Ca2BeMnO5 [Cmc2_1, No. 36]; r2SCAN+U; heat of formation -2.78 eV per atom
Sr6RhAu3 [P2_1/c, No. 14]; r²SCAN; main component Vzz of the EFG tensor at Rh 1.04 ×10²¹ V/m²; electric field gradient asymmetry η at the rhodium nucleus 0.77
Y2Ga2Al [C2/m, No. 12]; r²SCAN (remark: metallic, and in good metals electrons carry most of the heat); ratio of bulk modulus to shear modulus 1.46; vl 5.32 km/s; shear wave velocity 3.18 km/s; average sound speed v_avg 3.52 km/s; Debye temperature TD 376 K; minimum phonon thermal conductivity 0.84 W/m·K
C11H15ClN4O2 [P-1]; r2SCAN+rVV10; main component Vzz of the EFG tensor at Cl 35.8 ×10²¹ V/m²; electric field gradient asymmetry η at the chlorine nucleus 0.30; unsigned quadrupole coupling constant (QCC) of Cl 70.7 MHz; highest Cl NQR frequency 35.9 MHz
Rb2TlNpF8 [I-4m2, No. 119]; r2SCAN+U; depth of the other spin channel's band edge below the valence band maximum 0.19 eV; opposite-spin CBM relative to the overall CBM 1.36 eV
BaLaAgSe3 [Cmcm, No. 63]; r2SCAN+rVV10; heat of formation -1.87 eV per atom
ScTiCu4ZnGa [P4/mmm, No. 123]; r²SCAN; density of states at the Fermi energy 0.34 per eV per atom
CsNa2Pb2Br7 [I4/mmm, No. 139]; r2SCAN shifted to the HSE06 gap + spin-orbit coupling; real part of the refractive index at 589 nm with the electric field perpendicular to c 2.45; refractive index along the c axis at 589 nm 2.26
Cs2TiGe3O9 [P6_3/m, No. 176]; r2SCAN + spin-orbit coupling; valence-band spin splitting 0.00 meV; α (VB spin splitting) 0.00 eV Å; spin splitting ΔCB 0.00 meV; spin-splitting coefficient α for conduction electrons 0.00 eV Å
NaPu4O12 [C2/m, No. 12]; r²SCAN; magnetization 0.38 T; Fermi-level spin polarization 100 %
Y2PdZn3Al4 [P-4m2, No. 115]; r²SCAN; electron occupation of the 4d subshell per yttrium atom 2.3; centroid of the occupied Y 4d PDOS (EF = 0) -2.08 eV; electron occupation of the 4d subshell per palladium atom 9.4; centroid of the occupied Pd 4d PDOS (EF = 0) -3.62 eV; electron occupation of the 3d subshell per zinc atom 9.9; centroid of the occupied Zn 3d PDOS (EF = 0) -7.77 eV
Sr2AgAl7 [P-4m2, No. 115]; r²SCAN; incompressibility 60 GPa